First-principles data

When ordered Cd0.25Zn0.75S0.5Te0.5 [No. 35] ((010)-plane biaxial strain: -2%) is calculated with PBE+D3, the computed band gap is 0.7 eV.
When RuCo3Si8 [Cmmm] (-1.5% biaxial strain in the (001) plane) is calculated with DFT-PBEsol, the computed band gap is 0.0 eV.
We ran HSE06@PBE on In2GaP3 [No. 119] (-3% biaxial strain parallel to (001), zero out-of-plane strain) and found that its computed band gap is 1.9 eV.
We ran rev-vdW-DF2 on Ta5Pt3Si8 [No. 6] and found that its computed band gap is 0.0 eV.
We ran rSCAN on Al2GaP3 [No. 8] and found that its computed band gap is 1.9 eV.
We ran DFT-PBEsol on zinc-blende indium mononitride ((111)-plane biaxial strain: +3%) and found that its computed band gap is 0.0 eV. As measured, unstrained InN (zincblende, F-43m) has a band gap of 0.61 eV (direct).
We ran mBJ on dolomite-type Mg0.5Cd0.5CO3 [No. 148] and found that its computed band gap is 6.5 eV.
We ran DFT-HSE06 on Al2PN [No. 115] and found that its computed band gap is 0.0 eV.